DFT results

At the HSE06 hybrid DFT level, caesium silver antimony chloride double perovskite shows a computed energy gap of 2.1 eV.
According to DFT (PBE), zincblende zinc telluride has a mass per unit volume of 5.43 g cm⁻³, a decomposition energy ΔEd (compound minus competing phases) of -430 meV per atom and an energy of cohesion of 2.23 eV atom⁻¹. In experiments on ZnTe (F-43m), the density is 5.7 g/cm³ (zincblende) and the cohesive energy is 109 kcal/mol.